Simulation summary

[HSE06 on r2SCAN geometries] InGaZnO4 in a low-density amorphous state at 5.24 g/cm³, Ga atom (bonded to 4 O; 2.77 Å from the defect) at an O vacancy holding one H (charge -1; as H on metal; the missing O was bonded to 2 Ga and 1 Zn; nearest metals Ga at 1.8 Å, Zn at 2.0 Å, Ga at 2.8 Å, Zn at 3.1 Å and Zn at 3.6 Å) (remark: such values missed their lab check; a learned potential made the glass; it may ionize in a larger cell; metals trap two of the electrons, and in HSE06 such forms are almost never as stable as charge +1): quadrupole coupling C_Q of ⁷¹Ga = 32.0 MHz
[r2SCAN] copper (Cu) (space group Fm-3m, No. 225), S–S solute pair (both atoms on Cu lattice sites), 108-site supercell, 3.12 Å apart, on lattice sites 2.53 Å apart, sharing no host neighbours: change in the relaxation volume on pairing = 0.9 Å³, largest displacement of a host atom = 0.08 Å, Bader charge of S = -0.75 e, shortest S-Cu distance = 2.31 Å, displacement of S off the lattice site = 0.30 Å
[DD-PBE0 on HSE06 geometries] silicon (Si), tantalum substitutional, charge -1, spin 1, about Td symmetry, nucleus: Si with 4 Si at 2.34 to 2.36 Å, 3.89 Å from the atom with the most spin, mean of 12 alike: net spin on the atom (in its Voronoi cell) = 0.018 electrons
[harmonic transition-state theory on rev-vdW-DF2] the reaction Ru(cyclo[CCHCHCHCH])(CH3)(CO)2* → Ru(CH3)(CO)2* + cyclo[CCHCHCHCH]* on Ru(0001) (remark: this method missed its lab check on barriers): log10 of the forward rate constant in s⁻¹ (200 °C) = 2.8, log10 of the forward rate constant in s⁻¹ (300 °C) = 4.5, log10 of the forward rate constant in s⁻¹ (400 °C) = 5.8, log10 of the backward rate constant in s⁻¹ (300 °C, per site at unit coverages) = 10.9
[B3LYP-D4/C-PCM] hydrolysis of the Ta–O bond in the Ta2O5 cluster model TaO(OH)2-OTaO(OH)2 by H2O in aqueous solution, +3 explicit H2O, pure H2O, hydrolysis (remark: this method missed its lab check; the metal has fewer neighbors than in many solids, so may react far more easily than its film; the metal may hold too few waters; ωB97M-V's barriers on metals are below measured ones; forms with a further bridge, which can be much lower, were left out): Gibbs energy rise at 25 °C (between the two points that set ωB97M-V's barrier) = 55.3 kJ/mol
[ωB97M-V//ωB97X-D3(BJ)] gaseous Ta(NtBu)(OH)⁻, anion of: (tert-butylimido)(hydroxo)tantalum: ground-state spin multiplicity = 2
[r2SCAN] monoclinic hafnium dioxide, arsenic atom occupying an oxygen lattice site, O site with Hf coordination number 4 and average bond distance 2.20 Å, supercell moment 1 μB for charge +4, 0 μB for charge +3 (remark: it has rearranged away from the named sites; one charge is never the lowest (negative U); such energies were too low in their lab check): vertical emission energy if radiative (electron capture at charge +4) = 2.90 eV, vertical photoionization energy (electron release from charge +3) = 4.58 eV
[r2SCAN + T-matrix and Boltzmann transport] beta-silicon nitride, boron atom occupying a nitrogen lattice site, N(2c) site on the threefold axis, neutral, off-center B, defect concentration 1 × 10²⁰ cm⁻³, directionally averaged (remark: this method missed its lab check; this method makes the pure crystal's conductivity far too high): lattice thermal conductivity at 300 K (free paths limited by boundaries to 20 nm) = 19.7 W/(m K), lattice thermal conductivity at 300 K (free paths limited by boundaries to 100 nm) = 42.8 W/(m K), lattice thermal conductivity at 300 K (free paths limited by boundaries to 1000 nm) = 85.7 W/(m K)
[r2SCAN+rVV10] initially bare MgO(100), after adsorbing 8.5 HF per nm², 1.41 nm² cell (remark: a rebuilt layer, which a real surface needn't reach): shift of the vacuum level from the unmodified surface (against the potential deep in the slab) = 0.00 eV
[r2SCAN+rVV10] α-cristobalite SiO2(101) at a surface fluorine density of 4.9 nm⁻², ligand transfer F* + Hhfac → hfac* + HF, which hands hfac to a top Si atom (originally bonded to 3 O and 1 F), 1.63 nm^2 surface supercell: Bader charge of the reacting Si atom at the transition state = 3.37 e, Bader charge of the reacting F atom at the transition state = -0.80 e, Bader charge of the reacting H atom at the transition state = 0.71 e
[LDA] lanthanum- and niobium-codoped HfO2, space group Pbcn (No. 60), cation-site fractions 3.12% La and 3.12% Nb, cell and ions relaxed to zero stress, single Hf30LaNbO64 SQS cell (remark: not checked against measurements): shortest edge of the pseudocubic cell = 4.919 Å, middle edge of the pseudocubic cell = 5.139 Å, longest edge of the pseudocubic cell = 5.599 Å
[optB88-vdW//rev-vdW-DF2] HCHO adsorbed on the (010) surface of NiSi with mixed Ni/Si termination (lattice parameters b < a < c) (remark: the same calculation in rev-vdW-DF2 missed its lab check on binding energies): harmonic free energy of adsorption at 10 Pa (200 °C) = -1.06 eV, harmonic free energy of adsorption at 10 Pa (300 °C) = -0.80 eV, harmonic free energy of adsorption at 10 Pa (400 °C) = -0.54 eV
[rev-vdW-DF2] Ti(HN(CH3)2)(N(CH3)2)N adsorbed on N/Ti-terminated TiN(100) (remark: this method missed its lab check): formation energy (against Ti(s), CH4(g), NH3(g) and H2(g)) = 1.31 eV
[HSE06 ΔSCF on r2SCAN geometries] amorphous In-Zn-O with In:Zn = 1:1, O atom (neighbours Zn at 2.01 Å (which has 4 O), In at 2.12 Å (5 O), In at 2.24 Å (5 O)), defect-free, melt-quenched sample 1 (remark: not checked against measurements; a learned potential made the glass): core-level O 1s binding-energy shift (relative to its element's mean in the defect-free film) = -0.07 eV
[r2SCAN+rVV10] Ba-doped antipolar orthorhombic Pbca ZrO2 with 3.12% Ba on the cation sites and 1.56% charge-compensating O vacancies on the O sites, on a (111) polar-phase template at -2% epitaxial strain, in its own energetically favored orientation, one Zr31BaO63 quasirandom configuration: volume per cation site = 33.36 Å³, mean in-plane stress (positive if tensile) = -6.4 GPa
[r2SCAN+rVV10] NaCl-type MgO–BeO superlattice with (111) orientation, 4 cation planes alternating with 2, at zero stress, P1 space group, pseudo-cubic axes ordered a ≤ b ≤ c (remark: this method missed its lab check; the rock-salt cell is partly reconstructed; functionals give different space groups): soft-mode frequency along a = 60 cm-1, soft-mode frequency along b = 60 cm-1, soft-mode frequency along c = 214 cm-1, soft-mode share of the ionic permittivity along a = 0.12, soft-mode share of the ionic permittivity along b = 0.12, soft-mode share of the ionic permittivity along c = 0.13
[r2SCAN+rVV10] bare molybdenum(110), reaction Mo(NtBu)2(NMe2)2 → Mo(NtBu)(NMe2)2* + NtBu* (Mo(NtBu)2(NMe2)2 = bis(tert-butylimido)bis(dimethylamido)molybdenum) at a full inhibitor layer of (dimethylamino)trimethylsilane (bound by SiMe3(NMe2) → SiC5H14N* + ½ H2; 2.0 per nm²), simulation cell cross-section 1.54 nm² (remark: not checked against measurements; from a constrained structure, not a true saddle; its electronic state is in doubt; the inhibitors move aside, over an unknown barrier): transition-state energy (relative to the separated reactants) = 3.28 eV, activation barrier (from the adsorbed state) = 4.58 eV, shift of the transition-state energy by the inhibitor (inhibited less uninhibited surface, each at its best site) = 8.11 eV
[HSE06] Si dangling bond (backed by two Ge and one O) with Sb in place of the Si near the interface of HfO2/SiO2 on Si0.75Ge0.25(001) strained to Si, lower Si0.75Ge0.25 (001) face against SiO2, interface 4, 0.4 Å into Si0.75Ge0.25 (remark: one site in one model; shallow levels aren't counted): stable charge across the gap of Si0.75Ge0.25 = 0.00 e
[PBEsol] S substituting for Si at the coincidence interface of Si-terminated CoSi2(111) with N-terminated WC-type TaN(0001), one solute atom per 0.86 nm², matched at 7:12 surface cells, rotated by 10.9°, TaN strained by -2.2% and -2.2% (remark: the same calculation in r2SCAN missed its lab check; an idealized interface, with no sites tried inside the TaN; a lower structure may exist; the clean interface may be only metastable; the conductor would break within itself first; the fracture surfaces are metastable): Rice-Wang change in the work of separation per solute atom (negative if embrittling) (solute on the CoSi2 fracture surface) = -1.33 eV
[transition-state theory on optB88-vdW//r2SCAN+rVV10] a-Al2O3 (7.2 OH/nm²), reaction O-H* + BuCCH → O-(BuCCH·H)* (BuCCH = 1-hexyne), in-plane cell area 1.11 nm², pressure of the gas 10 Pa (remark: r2SCAN+rVV10 missed its lab check on sticking probabilities; includes a surface proton's move; one patch of a glass that a learned potential made; other bonds change too; the slab has a lower form): Arrhenius activation energy of the reaction from the adsorbed state (250 °C) = 1.35 eV, log10 of the rate constant of the reaction from the adsorbed state in s⁻¹ (250 °C) = -2.1, log10 of the reverse rate constant in s⁻¹ (250 °C) = 1.7, log10 of the forward rate per site in s⁻¹, ignoring the reverse reaction (250 °C) = -6.5
[r2SCAN] amorphous In-Zn-O with In:Zn = 2:1, O atom (of a hydroxyl; neighbours Zn at 1.96 Å (which has 4 O), In at 2.30 Å (5 O), In at 2.49 Å (7 O); H at 0.984 Å; 0.98 Å from the defect) at interstitial H (charge -1; as a hydroxyl; nearest metals In at 2.3 Å, Zn at 2.3 Å, In at 2.4 Å, In at 2.5 Å and In at 2.9 Å) (remark: not checked against measurements; a learned potential made the glass; it may ionize in a larger cell; metals trap two of the electrons, and in HSE06 such forms are almost never as stable as charge +1; includes a lasting rearrangement of the glass; without the cell's charged background, about 0.2 eV higher per unit of positive charge; with the core hole its sign may differ): initial-state O 1s binding-energy shift (relative to its element's mean in the defect-free film) = 0.59 eV, initial-state O 1s binding-energy shift (relative to the same atom without the defect) = 1.06 eV
[r2SCAN+rVV10] ZrCl4 adsorbed on bare θ-TaN(0001), ending in Ta, adsorbed as the whole molecule, 1.12 per square nanometre (remark: partly dissociated, with a bond stretched by over 18%; the surface is metastable, as it has a lower form; at best metastable, as a reacted form is lower in r2SCAN+rVV10): deformation energy of the surface = 0.22 eV, deformation energy of the adsorbate = 2.98 eV, interaction energy of the deformed adsorbate and surface = -7.33 eV, nonlocal dispersion term of the adsorption energy = -0.83 eV, zero-point energy change on adsorption = 0.03 eV, highest harmonic wavenumber of the adsorbate = 363 cm-1
[LAK on r2SCAN geometries] amorphous In-Ga-Zn oxide (In:Ga:Zn = 1:1:2), O atom (bonded to 3 In and 1 Zn; 2.23 Å from the defect) at an O vacancy holding two H (charge 0; as two H on metals; the missing O was bonded to 3 In and 1 Zn; nearest metals In at 2.1 Å, Zn at 2.3 Å, In at 2.5 Å, In at 2.6 Å and Zn at 3.4 Å) (remark: such values missed their lab check; a learned potential made the glass; includes a lasting rearrangement of the glass): quadrupole coupling C_Q of ¹⁷O = 2.35 MHz
[dielectric-dependent range-separated hybrid r2SCAN] freestanding monolayer 2H-MoTe2 with N2 at the Te site (remark: a charge is only barely stable): most stable charge with Fermi level in mid gap = 0.00 e, highest stable charge = 2 e, lowest stable charge = -1 e
[HSE06 on r2SCAN geometries] amorphous In-Ga-O with In:Ga = 1:1, In atom (bonded to 6 O; 3.81 Å from the defect) at an O vacancy (charge +2; the missing O was bonded to 2 In and 1 Ga; nearest metals In at 2.1 Å, In at 2.4 Å, Ga at 2.6 Å, Ga at 3.6 Å and In at 3.7 Å) (remark: such values missed their lab check, which had only other elements; a learned potential made the glass; includes a lasting rearrangement of the glass): quadrupole coupling C_Q of ¹¹⁵In = -293 MHz
[r2SCAN-D4//ωB97X-D3(BJ)] gas-phase EI fragmentation pathway IrOBr + e⁻ → IrO + Br⁺ + 2e⁻ (remark: not checked against measurements; a ground state's spin is unsure): thermochemical threshold energy at 0 K = 15.58 eV